Calculated properties

* AlB2P2As (Imm2), uniaxial [010] strain of -2%: PBEsol longest distance from P to its first shell of neighbours 2.020 Å, mean transverse strain 0.323 %
* Al3P2As (Imm2): LDA longest distance from P to its first shell of neighbours 2.367 Å
* Ni2PAs (Amm2), uniaxial [010] strain of +1.5%: PBEsol longest distance from P to its first shell of neighbours 2.379 Å, mean transverse strain -0.530 %
* TaNbP2 (Pc), -3% biaxial strain in the (001) plane: PBEsol longest distance from P to its first shell of neighbours 2.500 Å, strain normal to the (001) plane 2.990 %